With PBEsol, we obtain for orthorhombic AuTlThSeS2 (Cmcm) a calculated band gap Eg of 1.47 eV.

Calculations on a neutral Pt vacancy (4-fold site) in Ca2RuPt3Si4 (P-4m2) (40-atom cell) with r²SCAN yield a density of states within about 0.4 eV of the Fermi energy of 0.406 states/eV per atom.